First-principles data

DFT (LDA) gives CsO4Br (#216) a lowest optical phonon at the zone centre (negative if imaginary) of 33.84 cm⁻¹. hybrid DFT (HSE06) predicts that L12 VIr3 (at the lattice parameters of TiIr3) has a density of states within about 0.2 eV of the Fermi level of 0.346 states/eV per atom and a mean Fermi velocity of 6.545 10⁵ m/s. hybrid DFT (HSE06) gives Sc2GeTe4 (#12) a calculated smallest direct gap of 1.174 eV. PET-OMat-S+D3(BJ) (machine-learned potential) predicts that aluminum arsenate (AlAsO4) (#109) has a shear modulus (Hill average) of 107.3 GPa, a Young's modulus (Hill average) of 274.9 GPa, an energy relative to the I-4 structure of -59.00 meV/atom, a Poisson's ratio (Hill average) of 0.281, a longitudinal speed of sound in a polycrystal of 8.391 km/s and a transverse speed of sound in a polycrystal of 4.630 km/s.